With PBEsol, we obtain for a neutral missing F atom (2-fold site) in TlCuF<sub>3</sub> (space group I4/mcm) (relative to the pure elements, supercell of 30 atoms) a defect formation energy of 2.78 eV.
With LDA, we obtain for a neutral B-on-As antisite in GaBPAs (space group R3m) (biaxially strained by -1.2% in the (0001) plane (ordered-cell indices), supercell of 28 atoms, chemical potentials of the pure elements) a defect formation energy of 2.54 eV.
With r²SCAN+SOC, we obtain for a neutral missing Ba atom (next to 8 Ba, 3 Ge and 4 Sn) in Ba<sub>2</sub>SnGe (space group P2<sub>1</sub>/m) (relative to the pure elements, supercell of 32 atoms) (remark: doubtful: it includes the strain energy of another functional's geometry) a defect formation energy of 2.25 eV.
With PBEsol, we obtain for a neutral missing Pt atom in PtPdNi<sub>2</sub> (space group Cm) (relative to the pure elements, supercell of 36 atoms) (remark: doubtful: it relaxed to a cell whose proportions differ from the given one's by over 8%) a defect formation energy of 1.63 eV.
Calculations on a neutral Cu-on-Pt antisite in Pt<sub>2</sub>CuGa (space group P4/mmm) (relative to the pure elements, supercell of 32 atoms) with r²SCAN+SOC (remark: doubtful: it includes the strain energy of another functional's geometry) yield a defect formation energy of 0.63 eV.
Calculations on a neutral missing O atom (site 2 of 2) in SrCaMo<sub>2</sub>O<sub>8</sub> (space group I-4m2) (relative to the pure elements, supercell of 36 atoms) with PBEsol yield a defect formation energy of 5.08 eV.
With HSE06, we obtain for a neutral Ga-on-La antisite in La<sub>2</sub>Rh<sub>4</sub>GaSn<sub>3</sub> (space group P-4m2) (relative to the pure elements, supercell of 30 atoms) (remark: doubtful: it includes the strain energy of another functional's geometry) a defect formation energy of 2.53 eV.
With r2SCAN, we obtain for a neutral missing Mo atom in WMoSi<sub>2</sub> (space group P4mm) (relative to the pure elements, supercell of 32 atoms) a defect formation energy of 3.76 eV.
With r2SCAN, we obtain for a neutral Y-on-Sc antisite (site 1 of 4) in YSc<sub>4</sub>AlN<sub>6</sub> (space group Pm) (relative to the pure elements, supercell of 24 atoms) a defect formation energy of 1.31 eV.
With MS1, we obtain for a neutral Al interstitial in In<sub>3</sub>AlP<sub>2</sub>Sb<sub>2</sub> (space group Fmm2) (relative to the pure elements, supercell of 32 atoms) (remark: doubtful: it includes the strain energy of another functional's geometry) a defect formation energy of 2.10 eV.
Calculations on a neutral Se-on-Te antisite (site 1 of 2) in In<sub>3</sub>GaTe<sub>2</sub>Se<sub>2</sub> (space group R3m) (relative to the pure elements, supercell of 32 atoms) with HSE06+D3(BJ) (remark: doubtful: it includes the strain energy of another functional's geometry) yield a defect formation energy of -0.47 eV.
With r2SCAN, we obtain for a neutral missing O atom (site 1 of 9) in GaAlO<sub>3</sub> (space group Cm) (relative to the pure elements, supercell of 30 atoms) a defect formation energy of 5.22 eV.
With LDA, we obtain for a neutral H interstitial in Rh (relative to the pure elements, supercell of 27 atoms) (remark: doubtful: it includes the strain energy of another functional's geometry) a defect formation energy of -0.35 eV.
With PBEsol, we obtain for a neutral Ta vacancy (next to 3 C and 3 N) in Ta4WC2N3 (space group Cm) (30-atom cell, from the pure elements) a defect formation energy of 4.71 eV.
With HSE06, we obtain for a neutral In-on-Ag antisite in Ag2InNiF8 (space group P2/m) (24-atom cell, from the pure elements) (remark: doubtful: it includes the strain energy of another functional's geometry) a defect formation energy of -5.86 eV.
Calculations on a neutral missing Ga atom in AuGaSe<sub>2</sub> (space group Cc) (relative to the pure elements, supercell of 32 atoms) with PBEsol yield a defect formation energy of 3.08 eV.
Calculations on a neutral As-on-In antisite (site 4 of 4) in In<sub>4</sub>Ga<sub>4</sub>P<sub>3</sub>As<sub>5</sub> (space group Pm) (relative to the pure elements, supercell of 32 atoms) with AM05 (remark: doubtful: it includes the strain energy of another functional's geometry) yield a defect formation energy of 1.37 eV.
With HSE06, we obtain for a neutral O vacancy (site 1 of 4) in SiO2 (space group Pmma) (36-atom cell, Si-rich) a defect formation energy of 1.66 eV.
With LDA, we obtain for a neutral missing Ag atom (14-fold site) in Sc<sub>4</sub>ZrAg<sub>3</sub> (space group P4/mmm) (relative to the pure elements, supercell of 32 atoms) (remark: doubtful: it includes the strain energy of another functional's geometry) a defect formation energy of 1.81 eV.
Calculations on a neutral Li interstitial in GaAlBP3 (space group Cm) (36-atom cell, from the pure elements) with PBEsol yield a defect formation energy of 0.66 eV.
Calculations on a neutral Sb-on-Ga antisite in GaAl<sub>5</sub>As<sub>3</sub>Sb<sub>3</sub> (space group Pm) (relative to the pure elements, supercell of 48 atoms) with r2SCAN yield a defect formation energy of 2.12 eV.
With rev-vdW-DF2, we obtain for a neutral Zr interstitial in Hf<sub>3</sub>ZrIn<sub>3</sub> (space group P6<sub>3</sub>/m) (relative to the pure elements, supercell of 28 atoms) (remark: doubtful: it includes the strain energy of another functional's geometry) a defect formation energy of 3.82 eV.
Calculations on a neutral Pd-on-Ga antisite in Mg<sub>3</sub>Y<sub>3</sub>PdGa<sub>2</sub> (space group P31m) (relative to the pure elements, supercell of 27 atoms) with PBEsol yield a defect formation energy of 0.01 eV.
Calculations on a neutral Y vacancy in Y2PdGa7 (space group P-4m2) (30-atom cell, from the pure elements) with r2SCAN yield a defect formation energy of 2.85 eV.